Computed values

A sheet of SiSbSe₃ (R-3, #148) (1 layer) was studied in HSE06+D3, where its calculated min. direct gap equals 2.144 eV and its direction-averaged hole mass m_h (harmonic mean) equals 0.621 m0.

Within HISS, ordered Rb₀.₈K₀.₂H (R-3m, #166) is found to have a calculated min. direct gap of 4.399 eV.

The (100) surface plane of AgHg₂AlS₄ (I-42m, #121) (11.5 Å film) was studied in HSE06, where its calculated min. direct gap equals 2.302 eV.

SrAl2Ge2O8 (P-3) was studied in r2SCAN+D3(BJ)-ATM, where its calculated min. direct gap equals 4.708 eV.

Within PBEsol, the (11-20) surface plane of zinc germanium nitride (R3m, #160) (4.8 Å film) is found to have a calculated min. direct gap of 0.756 eV. In experiments on bulk ZnGeN2 (Pna21), the band gap is 3.2 eV.

Within LDA, a sheet of InGaSTe (P-3m1) (1 layer) (remark: doubtful: the gap is so narrow that the bands may be crossed or inverted) is found to have a calculated min. direct gap of 0.069 eV.

The (11-20) surface of Ba2PI (R-3m) (4.7 Å film) was studied in HSE06, where its calculated min. direct gap equals 2.002 eV.

The (100) surface plane of Sr₂OTe (Cmcm, #63) (10.6 Å film) was studied in HSE06, where its calculated min. direct gap equals 1.961 eV.

Within HSEsol, the (100) surface of RbLiCl2 (Cmcm) (8.2 Å film) is found to have a calculated min. direct gap of 5.882 eV.

The (010) surface plane of Hg₂ZnSeTe₂ (Cm, #8) (8.8 Å film) was studied in HSE06, where its calculated min. direct gap equals 1.679 eV.

cesium tribromide (Pnma, #62) was studied in HISS, where its calculated min. direct gap equals 4.099 eV.

Within HISS+SOC, the (11-20) surface plane of InSbSnS (R3m, #160) (7.1 Å film) is found to have a calculated min. direct gap of 1.168 eV.